First-principles data

MoOCl4* → MoOCl3* + Cl* on Mo(110) / optB88-vdW//rev-vdW-DF2 (remark: this method puts whole depositions too far uphill) / reaction energy (each species adsorbed separately): -1.06 eV
wz-Ga0.75Sc0.25N with a cation-site Y concentration of 4.17%, 0 GPa, Ga34Sc12Y2N48 quasirandom supercell, single configuration / r2SCAN (remark: not checked against measurements) / lattice constant a: 3.302 Å / lattice constant c: 5.217 Å
CaNiIn4 in Cmcm, r2SCAN-optimized geometry with lattice parameters a < c < b / HSE06 + Boltzmann transport with a constant mean free path (remark: the same calculation in r2SCAN missed its lab check) / apparent carrier density from the size of the mean Hall coefficient at 295 K: 2.96 ×10²² cm⁻³ / Hall mobility at 295 K per nm of mean free path: 1.32 cm²/(V s)
Pca2₁ ZrO2 with Ga on 6.25% and Nb on 6.25% of the cation sites, zero external stress, one special quasi-random Zr28Ga2Nb2O64 cell, domain-wall-free switching with interchange of the spacer and polar layers / LDA (remark: not checked against measurements) / energy of the reversed state relative to the start, with the dopants left in place: 8.7 meV per formula unit / spontaneous polarization (half the charge switched along c): 52.4 μC/cm²
aqueous [TaOF2(OH)3]²⁻, octahedral, singlet / ωB97M-V/SMD//B3LYP-D4 with 12 explicit outer waters / total intrinsic atomic orbital charge on the outer waters: -0.45 e
adsorbate-free InP(001) in the 2×4 mixed-dimer structure, neutral N atom on P's site, A = 2.77 nm² per surface cell / HSE06-D3(BJ)//r2SCAN+rVV10 (remark: r2SCAN+rVV10 missed its lab check; includes a rearrangement of the surface) / segregation energy from the seventh atomic layer to the top atomic layer (negative if favourable): 0.24 eV
amorphous InGaZnO4 of low density (5.53 g/cm³), O atom (neighbours Ga at 1.84 Å (which has 4 O), Ga at 1.84 Å (4 O), Zn at 1.93 Å (4 O)), defect-free, quenched sample 3, 1 eV broadening, energy scale calibrated to ZnO's measured peak / r2SCAN with a full core hole (remark: not checked against measurements; a learned potential made the glass) / peak cross-section of the O K-edge absorption (1st of 4 peaks): 1.08 Mb / peak cross-section of the O K-edge absorption (2nd of 4 peaks): 0.81 Mb / peak cross-section of the O K-edge absorption (3rd of 4 peaks): 0.53 Mb / peak cross-section of the O K-edge absorption (4th of 4 peaks): 0.45 Mb
amorphous oxide with a metal composition of In:Ga:Zn = 2:1:2, Zn atom (bonded to 5 O at 1.99 to 2.18 Å), defect-free, melt-quenched sample 1 / r2SCAN with semicore states (remark: such values missed their lab check; a learned potential made the glass) / quadrupole coupling C_Q of ⁶⁷Zn: -9.9 MHz